DFT results

We ran r²SCAN+rVV10 on a neutral Cr vacancy in Ca2CrTaO6 [C2/m] (40-atom cell, from the pure elements) (remark: not the ground state) and found that its formation energy is 8.94 eV.